Computed values

ωB97M-V/SMD//B3LYP-D4 gives the third transition state in the aqueous cleavage of the Ge-Ge bond of Ge(OH)F2-GeH3 (a cluster model of germanium) by F⁻ (3 further explicit waters, etchant at 1 mol/L, associative path; at this point: 2 H transfers) a net atomic charge of the germanium centre from intrinsic atomic orbitals of 1.88 e and an IAO atomic charge on the departing Ge atom of -0.35 e.
ωB97M-V/SMD//B3LYP-D4 gives the second transition state in the aqueous cleavage of the Ge-Ge bond of GeH-Ge at a corner of a ten-atom cage cut from germanium and capped with H, as on a (111) face (a cluster model of germanium) by F⁻ (3 further explicit waters, etchant at 1 mol/L, direct path with no adduct; at this point: Ge-O forms and H transfer) a net atomic charge of the germanium centre from intrinsic atomic orbitals of 0.59 e, an IAO atomic charge on the departing Ge atom of -0.12 e and a Wiberg bond order (WBO) of the forming germanium–oxygen bond of 0.37.
ωB97M-V/SMD//B3LYP-D4 gives the third transition state in the aqueous cleavage of the Ge-Ge bond of Ge(OH)3-GeH3 (a cluster model of germanium) by NH2O⁻ (3 further explicit waters, etchant at 1 mol/L, associative path; at this point: H transfer) a net atomic charge of the germanium centre from intrinsic atomic orbitals of 1.73 e and an IAO atomic charge on the departing Ge atom of -0.07 e.